Simulation summary

r2SCAN ΔSCF on r2SCAN+rVV10 geometries gives a surface O atom (bonded to Si; accepting an H bond from N, accepting an H bond from O; level with the adsorbate-free surface's top heavy atom) beside reacted HNEtMe (turned into C3H10N (with H from the slab, with no bond to the surface)) on (0001)-oriented crystalline SiO2 (α-quartz) with 9.7 geminal surface hydroxyls per nm² (areal coverage of 0.70 per square nanometer) (remark: its lab check passed, but had no case like this; other products may be lower) a core-level O 1s binding energy (from the vacuum level of the adsorbate-free surface, calibrated to one measured line) of 536.09 eV, a core-level O 1s binding-energy shift (relative to the substrate's own line) of -1.92 eV, an initial-state part of the O 1s shift (relative to the substrate's own line) of -1.61 eV and a final-state (screening) part of the O 1s shift (relative to the substrate's own line) of -0.31 eV.